Computed values

r2SCAN meta-GGA gives a (01-1)-oriented surface of Nb3O12Ta5 (P1) (remark: may be polar) a surface energy of 1.47 J/m².

r2SCAN meta-GGA gives a (001)-oriented surface of Mo2O (I4_1/amd) a surface energy of 2.24 J/m².

r2SCAN meta-GGA predicts that the (110) surface of CoO2 (P42/mnm) has a surface energy of 1.23 J/m².

r2SCAN+rVV10 predicts that a (100)-oriented surface of C3CsN3Ru (P4bm) has a surface energy of 0.89 J/m².

r2SCAN meta-GGA predicts that a (10-12)-oriented surface of Sc2Sn3Ti3 (P6_3/mcm) has a surface energy of 0.91 J/m².

r2SCAN meta-GGA gives the (10-13) surface of Ta2V3Si (P63/mmc) a surface energy of 2.87 J/m².

r2SCAN meta-GGA gives a (10-13)-oriented surface of BBeSc2Se (P-6m2) a surface energy of 1.40 J/m².

r2SCAN+rVV10 gives a (411)-oriented surface of body-centered cubic F6S (remark: perhaps lowered by a distortion) a surface energy of 0.05 J/m².

DFT (PBEsol) gives a (010)-oriented surface of C3V4 (Cmmm) a surface energy of 2.40 J/m².

r2SCAN meta-GGA predicts that the (102) surface of Pb2BiCu3O7 (Pmmm) (remark: perhaps lowered by a distortion) has a surface energy of 0.41 J/m².

r2SCAN+rVV10 predicts that a (210)-oriented surface of BrCl2I3NbTl (P1) has a surface energy of 0.16 J/m².

r2SCAN meta-GGA gives a (100)-oriented surface of BNi4Si (Pm) (nonmagnetic calculation) a surface energy of 2.29 J/m².

r2SCAN meta-GGA predicts that a (010)-oriented surface of C18La5Sr4 (C2/m) has a surface energy of 0.54 J/m².

r2SCAN meta-GGA gives a (211)-oriented surface of InSbZr6 (Pm-3) a surface energy of 1.50 J/m².

r2SCAN meta-GGA predicts that a (001)-oriented surface of AlGeTc (P4/nmm) has a surface energy of 1.42 J/m².

r2SCAN meta-GGA gives a (001)-oriented surface of CaCo4P4Pr (P4/mmm) a surface energy of 1.07 J/m².